Computed values

Calculations on a surface Mo atom (bonded to H and 10 Mo, and to Si of the adsorbate; level with the adsorbate-free surface's top heavy atom) beside the adsorbed product of the step SiH2Cl* → SiH2* + Cl* (earlier: SiH2Cl2 dissociates at its bond to Cl) on pristine Mo(110) (coverage 0.89 per nm²) with PBEsol ΔSCF on r2SCAN+rVV10 geometries (remark: its lab check passed, but had no case like this; the product may have lower forms) yield a core-level Mo 3d5/2 binding energy (from the Fermi level, calibrated to one measured line) of 227.61 eV and a core-level Mo 3d5/2 binding-energy shift (relative to the substrate's own line) of -0.28 eV.